Calculations on La2YTaO7 (space group Cmmm, no. 65) with DFT-PBEsol yield a mh* (harmonic average over directions) of 2.076 m₀. With DFT (LDA), we obtain for Sr2PbZrO6 (space group Fm-3m) (remark: doubtful) a mh* (harmonic average over directions) of 1.223 m₀. With GLLB-SC, we obtain for InAl5Sb6 (space group P31m, no. 157) (+1.2% (10-10) biaxial strain) a mh* (harmonic average over directions) of 0.209 m₀. With DFT-PBEsol, we obtain for In2GaAlO6 (space group P-6m2, no. 187) (uniaxially strained by +2.4% along [0001], zero transverse strain) (remark: doubtful) a mh* (harmonic average over directions) of 1.964 m₀. Calculations on LaHfNO2 (space group Pmma, no. 51) (at 6 GPa) with revTPSS yield a mh* (harmonic average over directions) of 0.566 m₀. With GLLB-SC, we obtain for Cd5HgSTe5 (space group Cm, no. 8) a mh* (harmonic average over directions) of 0.199 m₀. Calculations on Bi2Sb2Se3Te3 (space group R3m, no. 160) with PBE+D3(BJ) (remark: doubtful: the gap is so narrow that the bands may be inverted) yield a mh* (harmonic average over directions) of 0.115 m₀. With DFT-PBE, we obtain for La3Ti2N3O4 (space group I-4m2, no. 119) a mh* (harmonic average over directions) of 0.610 m₀.